DFT results

formula; space group; functional; bulk modulus B [GPa]
orthorhombic ordered Zr₀.₂₅Hf₀.₇₅O₂; Cmmm, #65; PBEsol; 219
cubic niobium monoxide; Pm3̄m, #221; AM05; 264
tetragonal RuNiAl₂; P4/mmm, #123; RPBE; 168
rhombohedral Ag₂TaNbO₆; R3̄, #148; MACE-MPA-0 (machine-learned potential); 164
trigonal lanthanum yttrium sulfide; P3m1, #156; PBE; 61
SnSi3O8; C2; rigid-ion Morse (force field); 10
GeSi4C5; I-4m2; PBE; 204
InGa3B4O12; R32; MACE-MPA-0 (machine-learned potential); 169